When a surface O atom (bonded to H and Zn, and to Si of the adsorbate; donating an H bond to O; 0.7 Å above the adsorbate-free surface's top heavy atom) beside intact adsorbed SiH2Cl2 on (0001) face of wurtzite-structure ZnO after hydroxylation, carrying 5.6 OH bridges per nm² (adsorbed at an areal density of 0.92/nm²) is calculated with HSE06 ΔSCF on r²SCAN+rVV10 geometries (remark: its lab check passed, but had no case like this; the slab has an unscreened polarization field; the slab's own field lowers the top's lines by roughly 0.2 eV against the substrate's; at best metastable, as a reacted form is lower; a bond of the surface opens), the core-level O 1s binding energy (from the vacuum level of the adsorbate-free surface, calibrated to one measured line) is 534.83 eV and the core-level O 1s binding-energy shift (relative to the substrate's own line) is 1.71 eV.

When a surface O atom (bonded to O and 3 La; 2.7 Å below the adsorbate-free surface's top heavy atom) beside reacted XeF2 (split into Xe (with no bond to the surface) and 2 × F (on La)) on La2O3(0001) (hexagonal, hydroxylated, 10.0 OH/nm²) (adsorbed at an areal density of 0.83/nm²) is calculated with HSE06 ΔSCF on r²SCAN+rVV10 geometries (remark: its lab check passed, but had no case like this; one of several forms of this termination; the surface is metastable, as it has a lower form; other products may be lower; a little less sure, as it converged slowly), the core-level O 1s binding energy (from the vacuum level of the adsorbate-free surface, calibrated to one measured line) is 535.03 eV.

We ran r²SCAN ΔSCF on r²SCAN+rVV10 geometries on an O atom (bonded to C, and to Hf of the surface) of intact adsorbed CF3COOH on HfO2(-111) (monoclinic, clean surface) (adsorbed at an areal density of 0.76/nm²) (remark: its lab check passed, but had no case like this; at best metastable, as a reacted form is lower; a bond of the surface opens) and found that its core-level O 1s binding energy (from the vacuum level of the adsorbate-free surface, calibrated to one measured line) is 536.72 eV, its core-level O 1s binding-energy shift (relative to the substrate's own line) is 1.24 eV, its initial-state part of the O 1s shift (relative to the substrate's own line) is 0.14 eV and its final-state (screening) part of the O 1s shift (relative to the substrate's own line) is 1.10 eV.

When a surface O atom (bonded to 3 Al, and to Nb of the adsorbate; level with the adsorbate-free surface's top heavy atom; one of 3 alike) beside intact adsorbed NbCl5 on bare α-Al2O3 (0001) substrate (adsorbed at an areal density of 0.73/nm²) is calculated with r²SCAN ΔSCF on r²SCAN+rVV10 geometries (remark: its lab check passed, but had no case like this; at best metastable, as a reacted form is lower), the core-level O 1s binding energy (from the vacuum level of the adsorbate-free surface, calibrated to one measured line) is 536.26 eV, the core-level O 1s binding-energy shift (relative to the substrate's own line) is 0.93 eV, the initial-state part of the O 1s shift (relative to the substrate's own line) is 1.32 eV and the final-state (screening) part of the O 1s shift (relative to the substrate's own line) is -0.39 eV.